compound & system & theory & remark & result \\
\hline
the reaction SiI3CH3* → CH3* + SiI3* on Si-terminated HfSi(210) (axes b < c < a) & - & harmonic transition-state theory on r2SCAN+rVV10//rev-vdW-DF2 & the same calculation in rev-vdW-DF2 missed its lab check on barriers; an adsorbate has partly split; it probably has a faster way to split; only an estimate, as no saddle converged & log10 of the rate constant of the forward reaction in s⁻¹ at 200 °C 4.1; log10 of the rate constant of the forward reaction in s⁻¹ at 300 °C 5.7; log10 of the rate constant of the forward reaction in s⁻¹ at 400 °C 6.9; common logarithm of the rate constant of the back reaction in s⁻¹ per site, at 300 °C and unit coverages 7.9 \\
the reaction Mo(cyclo[C(CHCH3)CHCHCHCH])* → Mo* + cyclo[C(CHCH3)CHCHCHCH]* on Mo(110) & - & harmonic transition-state theory on optB88-vdW//rev-vdW-DF2 & the same calculation in rev-vdW-DF2 missed its lab check on barriers; an adsorbate's ring lies on the surface, and has nearly left its metal & log10 of the rate constant of the forward reaction in s⁻¹ at 200 °C 11.7; log10 of the rate constant of the forward reaction in s⁻¹ at 300 °C 12.0; log10 of the rate constant of the forward reaction in s⁻¹ at 400 °C 12.2 \\
the reaction Ni(EtCp)2* → Ni(cyclo[C(CHCH3)CHCHCHCH])(EtCp)* + H* on Ni/Si-terminated NiSi(111) precovered with 3.9 I per nm² & 1.54 nm² cell & harmonic transition-state theory on r2SCAN+rVV10//rev-vdW-DF2 & the same calculation in rev-vdW-DF2 missed its lab check on clean surfaces' barriers; the layer rearranges into a higher form than its reference, and a lower one may exist; may be too fast, as any rise to the separated fragments isn't counted & log10 of the rate constant of the forward reaction in s⁻¹ at 200 °C 3.7; log10 of the rate constant of the forward reaction in s⁻¹ at 300 °C 5.3; log10 of the rate constant of the forward reaction in s⁻¹ at 400 °C 6.5 \\
reaction AlH2(EtCp)* → AlH(EtCp)* + H* on Al/Ru-terminated RuAl(110) & - & harmonic transition-state theory on r2SCAN+rVV10//rev-vdW-DF2 & the same calculation in rev-vdW-DF2 missed its lab check on barriers; an adsorbate's ring lies on the surface, and has nearly left its metal; the slab's lower magnetic state isn't used & log10 of the rate constant of the forward reaction in s⁻¹ at 200 °C 12.4; log10 of the rate constant of the forward reaction in s⁻¹ at 300 °C 12.6; log10 of the rate constant of the forward reaction in s⁻¹ at 400 °C 12.7 \\
the reaction HCl* → Cl* + H* on Al-terminated D023-ZrAl3(110) & - & harmonic transition-state theory on r2SCAN+rVV10//rev-vdW-DF2 & the same calculation in rev-vdW-DF2 missed its lab check on barriers & log10 of the rate constant of the forward reaction in s⁻¹ at 200 °C 11.5; log10 of the rate constant of the forward reaction in s⁻¹ at 300 °C 11.5; log10 of the rate constant of the forward reaction in s⁻¹ at 400 °C 11.5; common logarithm of the rate constant of the back reaction in s⁻¹ per site, at 300 °C and unit coverages -4.3; log10 of the probability of reaction per surface impingement from the gas at 300 °C -0.4 \\
reaction Si(CH3)2(N(CH3)2)* → Si(CH3)(N(CH3)2)* + CH3* on W(110) & - & harmonic transition-state theory on rev-vdW-DF2 & this method missed its lab check on barriers & log10 of the rate constant of the forward reaction in s⁻¹ at 200 °C 7.4; log10 of the rate constant of the forward reaction in s⁻¹ at 300 °C 8.4; log10 of the rate constant of the forward reaction in s⁻¹ at 400 °C 9.1; common logarithm of the rate constant of the back reaction in s⁻¹ per site, at 300 °C and unit coverages 2.3 \\
CH$_{3}$CHCH$_{2}$(ads) → CH$_{2}$CHCH$_{2}$(ads) + H(ads) on Al-terminated Ni$_{2}$Al$_{3}$(10$\bar{1}$1) & - & harmonic transition-state theory on rev-vdW-DF2 & this method missed its lab check on barriers & log10 of the rate constant of the forward reaction in s⁻¹ at 200 °C 3.3; log10 of the rate constant of the forward reaction in s⁻¹ at 300 °C 5.0; log10 of the rate constant of the forward reaction in s⁻¹ at 400 °C 6.2; common logarithm of the rate constant of the back reaction in s⁻¹ per site, at 300 °C and unit coverages 3.4; log10 of the probability of reaction per surface impingement from the gas at 300 °C 0.0 \\
dissociation of adsorbed CH$_{2}$CCHCCH into adsorbed CH$_{2}$CCH and CHC on the Al-terminated NiAl(100) surface & - & harmonic transition-state theory on RPBE//rev-vdW-DF2 & - & log10 of the rate constant of the forward reaction in s⁻¹ at 200 °C -2.3; log10 of the rate constant of the forward reaction in s⁻¹ at 300 °C 0.4; log10 of the rate constant of the forward reaction in s⁻¹ at 400 °C 2.4; common logarithm of the rate constant of the back reaction in s⁻¹ per site, at 300 °C and unit coverages -1.1; log10 of the probability of reaction per surface impingement from the gas at 300 °C 0.0 \\
CH$_{2}$CHCH* + O* -> CH$_{2}$CCH* + OH* on Rh (100) & - & harmonic transition-state theory on rev-vdW-DF2 & this method missed its lab check on barriers & 200 °C forward rate constant per site at unit coverages, log10(k/s⁻¹) 0.8; 300 °C forward rate constant per site at unit coverages, log10(k/s⁻¹) 2.9; 400 °C forward rate constant per site at unit coverages, log10(k/s⁻¹) 4.3; common logarithm of the rate constant of the back reaction in s⁻¹ per site, at 300 °C and unit coverages 0.1 \\
the reaction ScCp2* + H* → Sc(Cp)* + CpH* on Sc/Si-terminated ScSi(010) (axes c < a < b) & - & harmonic transition-state theory on optB88-vdW//rev-vdW-DF2 & the same calculation in rev-vdW-DF2 missed its lab check on barriers; the path's real top is probably higher; only an estimate, as no saddle converged & 200 °C forward rate constant per site at unit coverages, log10(k/s⁻¹) -14.0; 300 °C forward rate constant per site at unit coverages, log10(k/s⁻¹) -9.1; 400 °C forward rate constant per site at unit coverages, log10(k/s⁻¹) -5.8; common logarithm of the rate constant of the back reaction in s⁻¹ per site, at 300 °C and unit coverages 6.7 \\
c-[CCCH$_{2}$CH$_{2}$CCH(O)CH$_{2}$CH$_{2}$]* + O* → c-[CCCH$_{2}$CH$_{2}$CH(O)CCH$_{2}$CH]* + OH* on Ir(100) & - & harmonic transition-state theory on r2SCAN+rVV10//rev-vdW-DF2 & the same calculation in rev-vdW-DF2 missed its lab check on barriers & 200 °C forward rate constant per site at unit coverages, log10(k/s⁻¹) -3.9; 300 °C forward rate constant per site at unit coverages, log10(k/s⁻¹) -0.9; 400 °C forward rate constant per site at unit coverages, log10(k/s⁻¹) 1.2; common logarithm of the rate constant of the back reaction in s⁻¹ per site, at 300 °C and unit coverages -4.0 \\
surface step SiH$_{3}$N(CH$_{3}$)$_{2}$* → N(CH$_{3}$)$_{2}$* + SiH$_{3}$* on Si-terminated tetragonal WSi$_{2}$(112) with a preadsorbed W coverage of 18.5 nm⁻² & surface cell area 1.24 nm² & harmonic transition-state theory on optB88-vdW//rev-vdW-DF2 & the same calculation in rev-vdW-DF2 missed its lab check on clean surfaces' barriers; a pose with a barely broken bond is lower; an adsorbed state may be short-lived; it may split as it lands; the barrier may be too high, as the path starts above the reactants' lowest state; the layer is metastable; may be too fast, as any rise to the separated fragments isn't counted; further bonds break past the saddle & log10 of the rate constant of the forward reaction in s⁻¹ at 200 °C 1.6; log10 of the rate constant of the forward reaction in s⁻¹ at 300 °C 3.5; log10 of the rate constant of the forward reaction in s⁻¹ at 400 °C 4.9 \\